Calculated properties

AgP$_2$BiSe$_6$ (R$\bar{3}$, No. 148), freestanding sheet, 1 layer thick by rev-vdW-DF2 → electron band mass 0.19 m_e
α-NiMoO$_4$ (C2/m, No. 12), iron atom occupying a nickel lattice site (site 2 of 2), 1 in every 4 substituted by DFT-PBEsol → total spin moment per cell 10 μ_B, largest on-site spin moment 3.461 μ_B
Ca$_6$SnO$_8$ (Fm$\bar{3}$m, No. 225), phosphorus atom occupying an oxygen lattice site (6-fold site), 1 in every 16 substituted by DFT-PBEsol → total spin moment per cell 0.999 μ_B, largest on-site spin moment 0.311 μ_B
NiSbO2 (C2221), (110) surface, 8.8 Å film by PBEsol+U (remark: doubtful: it includes the strain energy of another functional's geometry) → surface energy γ 0.33 J/m²
ScInS$_2$, (11$\bar{2}$0) slab, film thickness ~7 Å, plane indexed on the ordered lattice, Se replacing the outermost S atoms by HSEsol → calculated band gap 1.69 eV
HfTaSe$_2$Te$_2$ (Cm, No. 8), freestanding sheet, 3L by HSE06+D3(BJ) → calculated band gap 0.00 eV
BaCu$_2$GeS$_4$ (P3$_1$21, No. 152), neutral sulfur vacancy (site 2 of 2), pure-element reservoirs, 24-atom supercell by DFT-r2SCAN → formation energy 2.09 eV
TiTa2W3 (P4/mmm), Hf substituting for Ta, 1 in 8 by optB86b-vdW (remark: doubtful: it includes the strain energy of another functional's geometry) → substitution energy 0.62 eV
Zr$_3$Rh$_2$PdAl$_2$In (Amm2, No. 38) by DFT-PBEsol → formation energy per atom -0.80 eV per atom
KGeO$_6$I(11$\bar{2}$0) slab (P312, No. 149), 5.0 Å thick layer by MACE-MPA-0 (machine-learned potential) → surface energy γ 0.62 J/m²
HfSnS$_4$ (P3m1, No. 156), lanthanum atom occupying a hafnium lattice site (site 1 of 2), 1 in every 6 substituted by vdW-DF2 → substitution energy 0.47 eV
ordered Hf$_{0.5}$Ti$_{1.5}$CN(11$\bar{2}$0) slab (R3m, No. 160), 7.7 Å thick layer by optB86b-vdW → DOS near E$_F$ (about ±0.2 eV) 0.355 states/eV per atom
Rb3KSn2I12 (P1) by DFT-PBEsol → electron band mass 0.54 m_e
orthorhombic SiSe$_2$, antimony atom occupying a silicon lattice site, 1 in every 16 substituted by HSE06+D3(BJ) → calculated maximum gap around the Fermi energy 1.038 eV, calculated occupied-unoccupied gap 0.978 eV, total spin moment per cell 1 μ_B, largest on-site spin moment 0.210 μ_B; vs experiment: undoped SiSe2 (phase not stated): band gap 2.4 eV
RbCdCO$_3$F (P$\bar{6}$c2, No. 188), potassium atom occupying a rubidium lattice site, 1 in every 6 substituted by DFT-PBEsol → substitution energy 0.00 eV
MnFe2Co2 (P3m1), Cr substituting for Mn (next to 6 Co and 6 Mn), 25% Cr by GAM (remark: doubtful) → DOS near E$_F$ (about ±0.4 eV) 1.313 states/eV per atom, spin polarization near the Fermi level -39.09 %, total spin moment per cell 40.7 μ_B, largest on-site spin moment 2.795 μ_B
TaRh$_2$Ga (P4/mmm, No. 123) by PBEsol+DMFT → calculated band gap 0.00 eV
WPt6Ag (P4/mmm), Li substituting for Ag, 1 in 4 by DFT-r2SCAN → DOS near E$_F$ (about ±0.4 eV) 0.626 states/eV per atom
ordered Sc$_{0.5}$Al$_{0.5}$N(11$\bar{2}$0) slab (P3m1, No. 156), 8.3 Å thick layer by HSE12 → CBM depth below vacuum 1.66 eV
RaB$_2$SnO$_6$ (R$\bar{3}$, No. 148), sulfur atom occupying an oxygen lattice site, 1 in every 18 substituted by DFT-r2SCAN (remark: doubtful: the cell isn't fully relaxed) → calculated maximum gap around the Fermi energy 3.702 eV, calculated occupied-unoccupied gap 3.702 eV
IrPt2CuAl8 (C222), neutral Al vacancy (next to 11 Al, 1 Cu, 1 Ir and 2 Pt), 36-atom cell, from the pure elements by DFT-r2SCAN → formation energy 1.26 eV
HfCoGe(0 0 1) slab (Pnma, No. 62), 14.2 Å thick layer by DFT-r2SCAN → calculated band gap 0.00 eV
TiNiCu$_2$, (001) slab, approximately 10 Å in thickness, {001}-oriented in the parent tetragonal frame, cobalt in place of the outermost copper by DFT-r2SCAN → DOS near E$_F$ (about ±0.2 eV) 0.654 states/eV per atom
fergusonite CaMoO$_4$, scandium atom occupying a molybdenum lattice site, 1 in every 4 substituted by DFT-PBEsol → substitution energy 4.38 eV